DFT results

- La6AlSb2 (P-62m): HSE electronic DOS in a window of about ±0.2 eV centered on the Fermi energy 0.981 states/eV per atom
- Ag4Cu, (001) film, about 11 Å thick ({103} on the underlying tetragonal axes), with Zn for the outermost Ag: GGA-PBEsol electronic DOS in a window of about ±0.2 eV centered on the Fermi energy 0.351 states/eV per atom
- CoNi4 (I4/m): DFT-LDA electronic DOS in a window of about ±0.2 eV centered on the Fermi energy 1.353 states/eV per atom, spin polarisation of the electronic states near the Fermi level -73.90 %, largest local spin magnetic moment μ_spin 1.625 μ_B
- Sc3MnAl3Si2 (P-62m), (10-10) surface, 11.4 Å film: GGA-PBEsol (remark: not the ground state) electronic DOS in a window of about ±0.2 eV centered on the Fermi energy 0.635 states/eV per atom, spin polarisation of the electronic states near the Fermi level -41.65 %, largest local spin magnetic moment μ_spin 1.376 μ_B
- Sc2O, (101)-oriented film, ~12 Å thick, outermost Sc replaced by Lu: MS-B86bl electronic DOS in a window of about ±0.2 eV centered on the Fermi energy 0.844 states/eV per atom
- La2RuFeSi4 (Amm2): HSE electronic DOS in a window of about ±0.2 eV centered on the Fermi energy 0.344 states/eV per atom
- (100)-oriented TiV2N surface (P4/nmm), 9.0-Å-thick slab: HSE electronic DOS in a window of about ±0.2 eV centered on the Fermi energy 0.492 states/eV per atom
- MoAl, (100)-oriented film, roughly 8 angstroms thick: HSE electronic DOS in a window of about ±0.2 eV centered on the Fermi energy 0.730 states/eV per atom
- MgWRh2 (P4/mmm), (110) surface, 6.1 Å film: DFT-LDA electronic DOS in a window of about ±0.2 eV centered on the Fermi energy 0.686 states/eV per atom
- (001)-oriented Ti4NiAl7 surface (Immm), 6.0-Å-thick slab: r²SCAN electronic DOS in a window of about ±0.2 eV centered on the Fermi energy 0.882 states/eV per atom
- Rh5Zn (P4/mmm): r2SCAN+D3(BJ)-ATM electronic DOS in a window of about ±0.2 eV centered on the Fermi energy 1.200 states/eV per atom
- (10-10)-oriented YAuSi surface (P-62m), 12.0-Å-thick slab: DFT-LDA electronic DOS in a window of about ±0.2 eV centered on the Fermi energy 0.339 states/eV per atom
- HfPtPb, (110) film, about 11 Å thick, with Si for the outermost Pb: r²SCAN electronic DOS in a window of about ±0.2 eV centered on the Fermi energy 0.313 states/eV per atom
- (110)-oriented Sc2FePt surface (P4/mmm), 11.2-Å-thick slab: HSE electronic DOS in a window of about ±0.2 eV centered on the Fermi energy 0.357 states/eV per atom, spin polarisation of the electronic states near the Fermi level 20.87 %, largest local spin magnetic moment μ_spin 3.101 μ_B
- (110)-oriented Ru2Co2CuAl5 surface (P4/mmm), 6.3-Å-thick slab: HSE electronic DOS in a window of about ±0.2 eV centered on the Fermi energy 0.311 states/eV per atom
- Ti2ZnO (Cmcm): GGA-PBEsol electronic DOS in a window of about ±0.2 eV centered on the Fermi energy 0.720 states/eV per atom
- (110)-oriented Ba2As surface (Fm-3m), 16.4-Å-thick slab: vdW-DF3-opt2 electronic DOS in a window of about ±0.2 eV centered on the Fermi energy 0.877 states/eV per atom
- (010)-oriented BaSbAs surface (P21/m), 10.7-Å-thick slab: GGA-PBEsol (remark: doubtful) electronic DOS in a window of about ±0.2 eV centered on the Fermi energy 0.512 states/eV per atom
- Ca2Mg4Zn, (0001)-oriented film, thickness: approx. 15 Å, indexing: ordered cell, substitution: Ag for outermost Mg: GGA-PBEsol (remark: doubtful) electronic DOS in a window of about ±0.2 eV centered on the Fermi energy 0.605 states/eV per atom
- FeCoPtNi (R3m), (11-20) surface, 3.9 Å film: r²SCAN electronic DOS in a window of about ±0.2 eV centered on the Fermi energy 0.760 states/eV per atom, spin polarisation of the electronic states near the Fermi level -56.33 %, largest local spin magnetic moment μ_spin 3.242 μ_B
- Ba4CaAg (P4/mmm): GGA-PBEsol electronic DOS in a window of about ±0.2 eV centered on the Fermi energy 1.322 states/eV per atom, Hill shear modulus 7.43 GPa, Young's modulus (Voigt–Reuss–Hill average) 18.87 GPa, elastic stiffness constant C11 29.57 GPa, elastic stiffness constant C12 3.29 GPa, elastic stiffness constant C13 9.79 GPa
- WMoPt4, (110)-oriented film, ~8 Å thick, outermost Mo replaced by Fe: GGA-PBEsol (remark: doubtful) electronic DOS in a window of about ±0.2 eV centered on the Fermi energy 0.967 states/eV per atom
- (110)-oriented Ti3Mo2Pt surface (P4/mmm), 4.4-Å-thick slab: r2SCAN+SOC electronic DOS in a window of about ±0.2 eV centered on the Fermi energy 1.439 states/eV per atom
- V5Cr3, (110)-oriented film, ~8 Å thick, outermost Cr replaced by Fe: MS1 electronic DOS in a window of about ±0.2 eV centered on the Fermi energy 0.965 states/eV per atom
- (100)-oriented FeCo3 surface (I4/mmm), 3.5-Å-thick slab: HSE electronic DOS in a window of about ±0.2 eV centered on the Fermi energy 0.295 states/eV per atom, spin polarisation of the electronic states near the Fermi level 18.92 %, largest local spin magnetic moment μ_spin 3.354 μ_B
- Sc5C (R-3m): GGA-PBEsol electronic DOS in a window of about ±0.2 eV centered on the Fermi energy 1.375 states/eV per atom, Hill shear modulus 32.05 GPa, Young's modulus (Voigt–Reuss–Hill average) 82.75 GPa, elastic stiffness constant C11 135.4 GPa, elastic stiffness constant C12 49.81 GPa, elastic stiffness constant C13 26.49 GPa
- (001)-oriented ZrNbSb surface (I4/mmm), 22.3-Å-thick slab: mBEEF electronic DOS in a window of about ±0.2 eV centered on the Fermi energy 0.658 states/eV per atom
- NbW2S3Te3 (Cm), 2D sheet, 1L nanosheet: r2SCAN+rVV10 electronic DOS in a window of about ±0.2 eV centered on the Fermi energy 0.404 states/eV per atom
- AgCu6 (R-3): HSE electronic DOS in a window of about ±0.2 eV centered on the Fermi energy 0.235 states/eV per atom
- Co4Ni (Immm), (010) surface, 7.0 Å film: HSE12s (remark: doubtful: the cells may be in different spin or electronic states, so their differences needn't come from the stated change) electronic DOS in a window of about ±0.2 eV centered on the Fermi energy 0.220 states/eV per atom, spin polarisation of the electronic states near the Fermi level 11.52 %, largest local spin magnetic moment μ_spin 2.435 μ_B
- MgIn2 (Cm): HSE electronic DOS in a window of about ±0.2 eV centered on the Fermi energy 0.383 states/eV per atom
- Ta2Rh2In, (001)-oriented film, thickness: approx. 8 Å, indexing: ordered cell, substitution: Mo for outermost Ta: rVV10 electronic DOS in a window of about ±0.2 eV centered on the Fermi energy 1.552 states/eV per atom